| formula | space group | system | functional | highest zone-centre vibration of the computed cell [cm⁻¹] |
|---|---|---|---|---|
| RuCd2 | I4/mcm | on the lattice of RuSn2 | PET-OMat-S (machine-learned potential) | 248.2 |
| KYS2 | R-3m | - | PBEsol | 269.4 |
| CsRb3Pt2H4 | Amm2 | - | BEEF-vdW | 1869 |
| Cd3S2Te | Cmc21 | - | r2SCAN | 279.1 |